Computed values

A Ga atom (neighbours O at 1.87, 1.87 and 1.90 Å; H at 1.77 Å; nearest metal Zn at 2.90 Å; 1.74 Å from the defect) at an O vacancy holding one H (charge 0; as H on metal; the missing O was bonded to 3 In and 1 Ga; nearest metals Ga at 1.7 Å, In at 2.0 Å, In at 2.3 Å, In at 2.5 Å and Ga at 3.4 Å) in InGaZnO₄ with an amorphous structure was studied in DFT-r2SCAN (remark: not checked against measurements; a learned potential made the glass; this method's Ga and In couplings were 30 to 70% too small in two measured radicals; the isotropic part lacks core polarization; this form is never the stable one in HSE06), where its ⁶⁹Ga isotropic hyperfine coupling constant equals 617 MHz, its principal ⁶⁹Ga hyperfine coupling constant of smallest magnitude equals 573 MHz, its intermediate-magnitude principal value of the ⁶⁹Ga hyperfine tensor equals 578 MHz and its principal ⁶⁹Ga hyperfine coupling constant of largest magnitude equals 700 MHz. A Ga atom (neighbours O at 1.82, 1.82, 1.86 and 1.93 Å; nearest metal Ga at 2.82 Å; 3.41 Å from the defect) at an O vacancy (charge +1; the missing O was bonded to 2 Ga and 2 Zn; nearest metals Ga at 2.0 Å, Ga at 2.1 Å, Zn at 2.5 Å, Zn at 2.7 Å and Ga at 3.1 Å) in amorphous oxide of Ga and Zn in the atomic ratio 5:1 was studied in DFT-r2SCAN (remark: not checked against measurements; a learned potential made the glass; this method's Ga and In couplings were 30 to 70% too small in two measured radicals; the isotropic part lacks core polarization; this form is never the stable one in HSE06), where its ⁶⁹Ga isotropic hyperfine coupling constant equals 99.0 MHz, its principal ⁶⁹Ga hyperfine coupling constant of smallest magnitude equals 96.0 MHz, its intermediate-magnitude principal value of the ⁶⁹Ga hyperfine tensor equals 96.0 MHz and its principal ⁶⁹Ga hyperfine coupling constant of largest magnitude equals 104 MHz. Within LAK on r2SCAN geometries, the metal with the most spin at an O vacancy holding one H (charge 0; with one electron trapped on metals) in amorphous In-Ga-Zn oxide (In:Ga:Zn = 1:4:1) (remark: not checked against measurements; a learned potential made the glass; the isotropic part lacks core polarization; such forms are almost never the stable ones; most sites may ionize in a larger cell) is found to have an isotropic ⁶⁹Ga hyperfine coupling (mean over 7 sites where that is Ga) of 2499 MHz, an isotropic ⁶⁹Ga hyperfine coupling (lowest of 7 sites where that is Ga) of 1219 MHz, an isotropic ⁶⁹Ga hyperfine coupling (highest of 7 sites where that is Ga) of 4015 MHz, a scatter (1σ) of the isotropic ⁶⁹Ga hyperfine coupling (over 7 sites where that is Ga) of 877 MHz, an isotropic ⁶⁹Ga hyperfine coupling (mean over the 3 sites where it's bonded to 3 O) of 1814 MHz and an isotropic ⁶⁹Ga hyperfine coupling (mean over the 3 sites where it's bonded to 4 O) of 3148 MHz. A Ga atom (neighbours O at 1.84, 1.85 and 1.87 Å; nearest metal Ga at 2.59 Å; 1.94 Å from the defect) with the most spin in its sphere at an O vacancy holding one H (charge 0; as H on metal; the missing O was bonded to 2 Ga and 1 Zn; nearest metals Ga at 1.6 Å, Ga at 1.9 Å, Zn at 2.2 Å, Ga at 3.2 Å and Ga at 3.3 Å) in amorphous In-Ga-Zn-O (In:Ga:Zn = 1:3:2) was studied in HSE06 on r2SCAN geometries (remark: not checked against measurements; a learned potential made the glass; this method's Ga and In couplings were 30 to 70% too small in two measured radicals; the isotropic part lacks core polarization; this form is never the stable one in HSE06), where its ⁶⁹Ga isotropic hyperfine coupling constant equals 2214 MHz, its principal ⁶⁹Ga hyperfine coupling constant of smallest magnitude equals 2136 MHz, its intermediate-magnitude principal value of the ⁶⁹Ga hyperfine tensor equals 2138 MHz and its principal ⁶⁹Ga hyperfine coupling constant of largest magnitude equals 2367 MHz. Within HSE06 on r2SCAN geometries, a Ga atom (neighbours O at 1.83, 1.83, 1.86 and 1.88 Å; nearest metal Ga at 2.87 Å; 3.99 Å from the defect) at interstitial H (charge 0; as a hydroxyl; nearest metals Ga at 2.1 Å, Ga at 2.5 Å, Ga at 2.6 Å, Ga at 3.0 Å and Ga at 3.0 Å) in Ga₂O₃ with an amorphous structure (remark: not checked against measurements; a learned potential made the glass; it may ionize in a larger cell; this method's Ga and In couplings were 30 to 70% too small in two measured radicals; the isotropic part lacks core polarization; this form is never the stable one in HSE06) is found to have a ⁶⁹Ga isotropic hyperfine coupling constant of 81.0 MHz, a principal ⁶⁹Ga hyperfine coupling constant of smallest magnitude of 79.0 MHz, an intermediate-magnitude principal value of the ⁶⁹Ga hyperfine tensor of 79.0 MHz and a principal ⁶⁹Ga hyperfine coupling constant of largest magnitude of 85.0 MHz. A Ga atom (neighbours O at 1.78, 1.95 and 1.97 Å; nearest metal Ga at 2.92 Å; 4.09 Å from the defect) with the most spin in its sphere at an O vacancy (charge +1; the missing O was bonded to 1 In and 2 Ga; nearest metals Ga at 1.7 Å, In at 1.9 Å, Ga at 2.3 Å, In at 2.7 Å and Ga at 3.5 Å) in amorphous oxide of In and Ga in the atomic ratio 1:2 was studied in DFT-r2SCAN (remark: not checked against measurements; a learned potential made the glass; this method's Ga and In couplings were 30 to 70% too small in two measured radicals; the isotropic part lacks core polarization; this form is never the stable one in HSE06), where its ⁶⁹Ga isotropic hyperfine coupling constant equals 2673 MHz, its principal ⁶⁹Ga hyperfine coupling constant of smallest magnitude equals 2607 MHz, its intermediate-magnitude principal value of the ⁶⁹Ga hyperfine tensor equals 2611 MHz and its principal ⁶⁹Ga hyperfine coupling constant of largest magnitude equals 2802 MHz. Within HSE06 on r2SCAN geometries, a Ga atom (neighbours O at 1.82, 1.83 and 1.87 Å; nearest metal Zn at 2.84 Å; 1.81 Å from the defect) with the most spin in its sphere at an O vacancy (charge +1; the missing O was bonded to 2 Ga and 2 Zn; nearest metals Zn at 1.7 Å, Ga at 1.8 Å, Ga at 2.2 Å, Zn at 2.9 Å and Ga at 3.6 Å) in amorphous oxide of Ga and Zn in the atomic ratio 1:2 (remark: not checked against measurements; a learned potential made the glass; this method's Ga and In couplings were 30 to 70% too small in two measured radicals; the isotropic part lacks core polarization; this form is never the stable one in HSE06) is found to have a ⁶⁹Ga isotropic hyperfine coupling constant of 1111 MHz, a principal ⁶⁹Ga hyperfine coupling constant of smallest magnitude of 1045 MHz, an intermediate-magnitude principal value of the ⁶⁹Ga hyperfine tensor of 1055 MHz and a principal ⁶⁹Ga hyperfine coupling constant of largest magnitude of 1232 MHz. Within HSE06 on r2SCAN geometries, a Ga atom (neighbours O at 1.83, 1.84 and 1.93 Å; H at 1.63 Å; nearest metal In at 2.93 Å; 1.63 Å from the defect) at an O vacancy holding one H (charge 0; as H on metal; the missing O was bonded to 1 In and 2 Ga; nearest metals In at 1.9 Å, Ga at 2.0 Å, Ga at 2.3 Å, Ga at 3.2 Å and Ga at 3.6 Å) in amorphous In-Ga oxide (In:Ga = 1:5) (remark: not checked against measurements; a learned potential made the glass; this method's Ga and In couplings were 30 to 70% too small in two measured radicals; the isotropic part lacks core polarization; this form is never the stable one in HSE06) is found to have a ⁶⁹Ga isotropic hyperfine coupling constant of 470 MHz, a principal ⁶⁹Ga hyperfine coupling constant of smallest magnitude of 443 MHz, an intermediate-magnitude principal value of the ⁶⁹Ga hyperfine tensor of 444 MHz and a principal ⁶⁹Ga hyperfine coupling constant of largest magnitude of 525 MHz.